{"compound": "Cu3TaSSe3", "space_group": "R3m", "method": "r2SCAN", "E_f [eV/atom]": -0.64}
{"compound": "PdAuNiSn", "space_group": "P3m1", "system": "fixed InAuNiSn cell", "method": "r2SCAN", "electrical resistivity at 300 K [μΩ·cm]": 18.6}
{"compound": "ScAl3N4", "space_group": "R3m", "system": "-0.75% (0001) biaxial strain", "method": "r2SCAN", "strain-induced change in total energy [meV atom⁻¹]": 1.732, "⟨σ∥⟩ (tension positive) [GPa]": -3.290}
{"compound": "Ga2PSb", "space_group": "P-4m2", "method": "r2SCAN", "remark": "without LO-TO splitting", "highest optical phonon frequency at Γ [cm-1]": 328}
{"compound": "CsRb3Pt2H4", "space_group": "Amm2", "method": "r2SCAN", "conduction-band effective mass [m_e]": 0.40}
{"compound": "SbPO4", "space_group": "Cmcm", "method": "HSE06", "E_f [eV/atom]": -1.88}
{"compound": "YScO2S", "space_group": "P4mm", "method": "PBEsol", "birefringence Δn (ne − no)": -0.027}
{"compound": "In2Ga2SbAs3", "space_group": "P3m1", "method": "PBEsol", "mean atomic volume [A^3/atom]": 26.9}
{"compound": "SrNi2Ge", "space_group": "P63/mmc", "method": "LDA", "average DOS within approximately ±0.2 eV of the Fermi level [states/eV per atom]": 0.607}
{"compound": "Cu4Zr2Se3S3", "space_group": "Cm", "method": "PBEsol", "E_f [eV/atom]": -0.83}
{"compound": "Hf4C2AsSe", "space_group": "P-6m2", "method": "PET-MAD-S 1.6 (machine-learned potential)", "modulus of rigidity (Hill average) [GPa]": 120.7, "Hill-averaged Young's modulus [GPa]": 289.1, "elastic constant C11 [GPa]": 291.2, "elastic constant C12 [GPa]": 74.37, "elastic constant C13 [GPa]": 93.70, "elastic constant C33 [GPa]": 332.7}
{"compound": "La4Ga2Al4SnGe", "space_group": "Imm2", "method": "MACE-MPA-0 (machine-learned potential)", "highest Γ-point phonon frequency of the simulation cell [cm-1]": 338.4}
{"compound": "ScIn4N5", "space_group": "I4/m", "method": "MN12-SX", "calculated direct gap Eg,dir [eV]": 1.879}
{"compound": "CoBiS", "space_group": "Pmn21", "method": "LDA", "mean atomic volume [A^3/atom]": 17.4}
{"compound": "BaBi2O4", "space_group": "C2/m", "system": "+2.4% (100) biaxial strain", "method": "PET-OMAD-S+D3(BJ) (machine-learned potential)", "min. optical phonon freq. at Γ (imag. as negative) [cm-1]": 40.86}
{"compound": "ZrVW4", "space_group": "F-43m", "system": "on the lattice of ZrNbW4", "method": "LDA", "calculated energy gap [eV]": 0.00}